DFT results

Cl3GeH4N (No. 146), under an applied pressure of 1 GPa / MACE-MPA-0+D3(BJ) (machine-learned potential) / V/N 16.9 Å^3/atom
CSi7 (No. 115), under an applied pressure of 15 GPa / GFN1-xTB (tight binding) / V/N 16.9 Å^3/atom
Al3N2As (I-4m2) / HSE06 / V/N 13.6 Å^3/atom
WAl3 (Pm-3m) / vdW-DF3-opt2 / min. optical phonon freq. at Γ (imag. as negative) 179.9 cm^-1
BaAuO2 (P63/mmc) / MACE-MPA-0 (machine-learned potential) / min. optical phonon freq. at Γ (imag. as negative) 28.25 cm^-1
Hf2Si (No. 194) / rSCAN (remark: doubtful: it includes the strain energy of another functional's geometry) / formation energy per atom -0.50 eV per atom [experimental value: Hf2Si (I4/mcm): formation enthalpy = -190 kJ/mol (298 K)]
IrSnSe4 (C2/m), -0.8% biaxial strain in the (100) plane / rVV10 / min. optical phonon freq. at Γ (imag. as negative) 57.35 cm^-1
HgIn2SnI4 (C2/m) / r2SCAN+SOC / CBM effective mass 0.30 m₀
AlGaNP (No. 156), -2.25% [11-20] uniaxial strain, lateral dimensions fixed / SOGGA11 (remark: without LO-TO splitting) / highest phonon wavenumber at q = 0 (without LO–TO splitting) 715 cm^-1
Hf2Nb3S12V3 (No. 1) / PBEsol / Hill shear modulus 42.24 GPa / polycrystalline Young's modulus (Hill) 103.7 GPa / highest Gamma-point phonon wavenumber of the calculated cell 435.2 cm^-1 / enthalpy of mixing ΔH_mix from the R-3 end members HfNb3S6 and HfV3S6 7.676 meV per atom / νH 0.228 / polycrystalline longitudinal sound velocity 4.880 km/s
Ge5P6Sn (No. 8), under an applied pressure of 6 GPa / LDA+SOC / density of states within about 0.4 eV of the Fermi energy 0.125 states/eV per atom
Si2Sn (No. 74), under an applied pressure of 2 GPa / r2SCAN / cell length a 4.016 Å / b 12.24 Å / unit-cell edge length c 5.777 Å / theoretical density 4.090 g/cm^3 / ⟨dNN⟩ 2.416 Å / shortest Sn nearest-neighbour distance 2.574 Å